crystal & space group & system & functional & result \\
\hline
NbIrNi₄ & F4̄3m & neutral niobium-site vacancy (V_Nb), 24-atom cell & HISS & density of electronic states g(E) within roughly 0.4 eV on either side of the Fermi level 0.469 states/eV per atom; spin polarization near the Fermi level -16.98 %; M_tot per cell 12.14 μ_B; largest local magnetic moment (spin contribution) 0.819 μ_B \\
Bi₃Se₄ & R3̄m & phosphorus dopant on a selenium site (P_Se) (6-fold site), 1 in 16 & HSE06+D3(BJ) & density of electronic states g(E) within roughly 0.4 eV on either side of the Fermi level 0.287 states/eV per atom \\
NiAs-type TiS & - & antimony dopant on a titanium site (Sb_Ti), 1 in 18 & r2SCAN+SOC & density of electronic states g(E) within roughly 0.4 eV on either side of the Fermi level 0.617 states/eV per atom \\
HfAuAg & I4mm & - & GGA-PBEsol & density of electronic states g(E) within roughly 0.4 eV on either side of the Fermi level 0.463 states/eV per atom \\
Nb₆VPd & I4/mmm & tantalum dopant on a vanadium site (Ta_V), 1 in 4 & r²SCAN & density of electronic states g(E) within roughly 0.4 eV on either side of the Fermi level 0.966 states/eV per atom \\
RuRh₂Al₃ & P4/mmm & - & OFR2 & density of electronic states g(E) within roughly 0.4 eV on either side of the Fermi level 0.303 states/eV per atom \\
full-Heusler ScPd₂Sn & - & titanium dopant on a scandium site (Ti_Sc), 1 in 8 & GGA-PBEsol & density of electronic states g(E) within roughly 0.4 eV on either side of the Fermi level 0.485 states/eV per atom \\
NbAu₄Ag & P4/mmm & - & mBEEF & density of electronic states g(E) within roughly 0.4 eV on either side of the Fermi level 0.470 states/eV per atom \\
Ba₂Au₃Sn₄Ge & P4̄m2 & neutral gold-site vacancy (V_Au) (4-fold site), 30-atom cell & GGA-PBEsol & density of electronic states g(E) within roughly 0.4 eV on either side of the Fermi level 0.408 states/eV per atom \\
Sc₅Pd₄Si₆ & C2/m & neutral oxygen at an interstitial site (Oᵢ), 30-atom cell & HSE & density of electronic states g(E) within roughly 0.4 eV on either side of the Fermi level 0.229 states/eV per atom \\
Pt₂Si₃ & P6₃/mmc & rhenium dopant on a platinum site (Re_Pt), 25% Re & v2-sregTM & density of electronic states g(E) within roughly 0.4 eV on either side of the Fermi level 0.382 states/eV per atom \\
YAlSn₂ & P4/mmm & neutral yttrium antisite on the tin site (Y_Sn), 32-atom cell & r²SCAN & density of electronic states g(E) within roughly 0.4 eV on either side of the Fermi level 0.470 states/eV per atom \\